Calculated properties

Task: estimate the r2SCAN+rVV10 result for TlAuRbSb (Amm2).
Answer: DOS at EF with SOC 0.14 per eV per atom

Task: estimate the r²SCAN result for Ga₃InAg₂ (R3̄m).
Answer: distance between the nearest silver and gallium atoms 2.78 angstrom and distance between the nearest indium and gallium atoms 2.88 angstrom

As measured, CuErS2 (orthorhombic CuErS2 type, P212121) has a density of 6 g/cm³ (X-ray density).
Task: estimate the r²SCAN result for CuErS₂ (Pnma).
Answer: modulus of elasticity in shear 35.1 GPa, Young's modulus 91.9 GPa, Poisson ratio (ν) 0.31, D_calc 6.07 g/cm^3, bulk modulus 80.3 GPa and A^U 0.29

Task: estimate the r2SCAN shifted to the HSE06 gap result for Li2CaSiO4 (I-42m).
Answer: ordinary refractive index at 589 nm 1.68 and refractive index at 589 nm for light polarized along c 1.70